DFT results

1. HfZr3Si4 (Pmm2): PET-OMAD-S (machine-learned potential) formation energy from the elements -0.62 eV atom⁻¹
2. CoPt2Si6 (P-3m1): AM05 (remark: doubtful: it includes the strain energy of another functional's geometry) formation energy from the elements -0.55 eV atom⁻¹